First-principles data

We ran ωB97M-V//ωB97X-D3(BJ) on the gas-phase dissociative ionization e⁻ + GaHMe2 → GaHMe⁺ + CH3 + 2 e⁻ (remark: not checked against measurements) and found that its thermochemical threshold at 0 K is 9.62 eV.

When gas-phase negative ion formation via e⁻ + CrOBr → CrBr⁻ + O is calculated with PBE0-D3(BJ)//ωB97X-D3(BJ) (remark: not checked against measurements; a ground state's spin is unsure), the thermochemical threshold at 0 K is 3.32 eV.